Simulation summary

| formula | symmetry | case | expt. | method | ΔH_f [eV/atom] |
|---|---|---|---|---|---|
| GeS5Sr2Zn | C2/c | - | - | r2SCAN | -1.37 |
| NiO6Os2 | P4_2/mnm | - | - | r2SCAN | -1.17 |
| Ag2Cu2O5Se | P-1 | - | - | r2SCAN+rVV10 | -0.58 |
| As2Mg3 | Ia-3 | - | formation enthalpy = -421 kJ/mol (cubic) | r2SCANh | -0.82 |
| YZr2Se | P4/nmm | no spin | - | r2SCAN | -0.90 |
| FHI2O5 | P1 | - | - | r2SCAN+rVV10 | -0.59 |
| Sc11Ag15Ge21 | Pmm2 | no spin | - | r2SCAN | -0.36 |
| Cl2Cu3O | C2/c | - | - | r2SCAN+U | -0.60 |